AlN (P63mc, no. 186), hexagonal wurtzite, compressive loading parallel to [0001], cell otherwise free to deform / RPBE (remark: not checked against measurements) / compressive σ_ideal (Cauchy stress, first peak): 17.4 GPa / nominal compressive strain at the stress maximum: 8.8 %